First-principles data

| Compound | Case | Method | Remark | Dissociation energy at 0 K [eV] |
|---|---|---|---|---|
| gas-phase dissociation ZnEt(NiPr2)⁻ → ZnEt + NiPr2⁻ | - | ωB97M-V//ωB97X-D3(BJ) | not checked against measurements; the ion is at best metastable | 1.89 |
| gas-phase dissociation TiCl3(NMe2)⁺ → TiCl2(NMe2) + Cl⁺ | - | ωB97M-V//ωB97X-D3(BJ) | not checked against measurements | 8.18 |
| gas-phase dissociation TiCl4(NCMe)⁻ (in loosely held pieces) → TiCl4⁻ + MeCN | NCMe: acetonitrile | ωB97M-V//ωB97X-D3(BJ) | not checked against measurements | 0.44 |
| fragmentation pathway [CHF₂CF₂CH₂F]⁺ → CHF₂CFCH₂F + [F]⁺ (gas phase) | parent molecule: 1,1,2,2,3-pentafluoropropane | ωB97M-V//ωB97X-D3(BJ) | not checked against measurements | 11.26 |
| the gas-phase dissociation ZnCpEt⁻ (rearranged) → ZnCp + C2H5⁻ | - | ωB97M-V//ωB97X-D3(BJ) | not checked against measurements; the ion is at best metastable | 2.86 |
| the gas-phase dissociation CHF2CF2⁻ → C2HF3 + F⁻ | parent molecule: 1,1,2,2-tetrafluoroethyl radical | ωB97M-V//ωB97X-D3(BJ) | not checked against measurements | 0.86 |
| [Si(SiCl₃)]⁻ → SiCl₃ + Si⁻ (gas phase) | - | ωB97M-V//ωB97X-D3(BJ) | not checked against measurements | 3.87 |
| the gas-phase dissociation WCl4Br⁻ → WCl4 + Br⁻ | - | ωB97M-V//ωB97X-D3(BJ) | not checked against measurements | 2.33 |